Computed values

Cd2SeTe in P3m1, No. 156, +3% biaxial strain in the (0001) plane, other dimensions held
functional: PBE+D2
calculated smallest direct gap: 0.147 eV